Simulation summary

surface-hydroxylated α-Al2O3(0001) with bridge-bonded OH at an areal density of 15.3 nm⁻², band of the bend of OH bonded to two Al (one mode per cell) at the reacting site after the step O-HfCl3* + H2O → O-HfCl2(OH)* + HCl (earlier: HfCl4 binds at O-H and loses Cl as HCl), cell covering 1.4 square nanometres
functional: PBEsol
remark: such values missed their lab check in r2SCAN+rVV10; the product may have lower forms
harmonic frequency: 969 cm-1

β-Si3N4(0001) with NH2 and NH coverages of 6.0 and 6.0 nm⁻², band of the antisymmetric N-H stretch of weakly hydrogen-bonded NH2 bonded to Si (one mode per cell) at the reacting site after the step N-H* + SiMe3Cl → N-SiMe2Cl* + CH4, cell covering 1.5 square nanometres
functional: r²SCAN+rVV10
remark: such values missed their lab check in r2SCAN+rVV10; the product may have lower forms
harmonic frequency: 3584 cm-1
harmonic wavenumber after deuteration (H → D): 2641 cm-1

low-cristobalite SiO2(101) (single-silanol coverage: 4.9 nm⁻²), band of the antisymmetric Mo-Cl stretch of Cl bonded to Mo (one mode per cell) at the reacting site after the step O-MoCl4* + H2O + H2O → O-MoCl3(OH)* + HCl + H2O (earlier: MoCl5 binds at O-H and loses Cl as HCl), cell covering 1.6 square nanometres
functional: r²SCAN+rVV10
remark: such values missed their lab check in r2SCAN+rVV10; the product may have lower forms; less sure, as it couples to atoms that were held
harmonic frequency: 369 cm-1
harmonic wavenumber after deuteration (H → D): 367 cm-1

otherwise H-terminated Si(001)-2×1, band of the bend of OH bonded to Ge (one mode per cell) at the reacting site after the step H2O(g) → OH* + H* (at the two atoms of one dimer (bare Ge and bare Ge)), cell covering 2.4 square nanometres
functional: rev-vdW-DF2
remark: the product may have lower forms
harmonic frequency: 887 cm-1

hydroxylated monoclinic HfO2(-111), with 2.3 terminal OH and 2.3 bridging OH per nm², band of the skeletal bend at Hf bonded to five O (mixed with the Hf-O stretch of O bonded to two Hf; skeletal bend at Hf bonded to seven O; the higher in wavenumber of 2 such; one mode per cell) at the reacting site after the step O-H* + Hf(OMe)4 → O-Hf(OMe)3* + MeOH, 1.3 nm² cell
functional: rev-vdW-DF2
remark: such values missed their lab check in r2SCAN+rVV10; the product may have lower forms
harmonic frequency: 529 cm-1